intermetallic NbW$_{4}$Mo$_{5}$ [P4/mmm], neutral missing niobium atom (VNb), 40-atom cell, from the pure elements by vdW-DF2 (remark: doubtful: it includes the strain energy of another functional's geometry) -> E$_{form}$ 2.79 eV
platinum gallium silicide (PtGaSi) [F-43m], antimony on the silicon site (SbSi), 1 in 8 by PBEsol -> substitution energy E$_{sub}$ 0.46 eV
NaCl-type plutonium monobismuthide(110) surface, 8.9 Å film by BEEF-vdW (remark: not the ground state) -> total magnetic moment per atom 2.61 μB/atom
YSc2N3 [P21/m], (100) surface, 5.6 Å film by LDA -> E$_{vac}$ − E$_{CBM}$ 3.16 eV
tin zinc telluride (SnZnTe$_{2}$) [P6$_{3}$mc] by evGW0@PBEsol -> theoretical energy band gap 0.48 eV
Sc4CS3 [Cmmm] by PBEsol -> polycrystalline shear wave velocity 4.703 km s⁻¹, θ$_{D}$ from the mean sound velocity 615.0 K
intermetallic Fe$_{2}$Pd$_{9}$Bi [P4/mmm] by r2SCAN -> density of states within about 0.4 eV of the Fermi energy 0.662 states/eV per atom, spin polarization P close to the Fermi level -40.48 %, maximum local spin moment 3.650 μB
HfSiC2 [P3m1], neutral Hf vacancy (site 2 of 4), 48-atom cell by r2SCAN -> theoretical max. energy gap near E$_{F}$ 0.926 eV, theoretical occupied-unoccupied gap 0.000 eV
intermetallic RhNi$_{4}$CuAl$_{6}$ [Amm2] by HSE06 -> density of states within about 0.4 eV of the Fermi energy 0.280 states/eV per atom
scandium titanium nitride (Sc$_{3}$Ti$_{2}$N$_{4}$) [C2/m] by r2SCAN -> density of states within about 0.4 eV of the Fermi energy 0.375 states/eV per atom
NbSi$_{3}$C$_{4}$ [Pm], neutral missing silicon atom (VSi) (site 4 of 6), 32-atom cell by HSE06 (remark: doubtful: the average over energy may be far from the value at the Fermi level itself, and can even change the other way) -> density of states within about 0.4 eV of the Fermi energy 0.088 states/eV per atom
CoLi$_{2}$GeS$_{4}$ [Pc], phosphorus on the sulfur site (PS) (site 1 of 4), 1 in 16 by HSE06 -> theoretical max. energy gap near E$_{F}$ 1.476 eV, theoretical occupied-unoccupied gap 1.476 eV, total magnetic moment per cell 13 μB, maximum local spin moment 2.587 μB
intermetallic La$_{2}$Ni$_{2}$Zn [Immm], neutral missing lanthanum atom (VLa), 30-atom cell, from the pure elements by HSE06 (remark: doubtful: it includes the strain energy of another functional's geometry) -> E$_{form}$ 1.97 eV
yttrium scandium indium nitride (YSc$_{4}$InN$_{6}$) [P3m1], cadmium on the scandium site (CdSc) (site 3 of 4), 1 in 12 by r2SCAN+SOC -> substitution energy E$_{sub}$ 6.34 eV
intermetallic Ag$_{5}$Cu(110) surface [P4/mmm], 8.1 Å film by HISS -> theoretical energy band gap 0.00 eV
3R-indium monoselenide, beryllium on the selenium site (BeSe) (site 1 of 2), 1 in 14 by r2SCAN+D3(BJ) (remark: doubtful) -> maximum local spin moment 0.401 μB